niobium(II) oxide, thin film exposing the (110) face, about 10 Å thick, with antimony in place of the outermost niobium | vdW-DF2 | density of states within about 0.2 eV of the Fermi level 0.547 states/eV per atom
AgAlZr2 (space group #123), Zn-on-Al substitution, on 1 of 8 sublattice sites | r²SCAN+SOC (remark: doubtful: it includes the strain energy of another functional's geometry) | substitution energy 0.53 eV
Cl6InMgV(11-20) surface (space group #149), 12.6 Å thick | PBEsol | net magnetic moment 0.22 μB/atom
Al2B2P3Sb(11-20) surface (space group #160), 7.3 Å thick | PBEsol | ionization energy 5.09 eV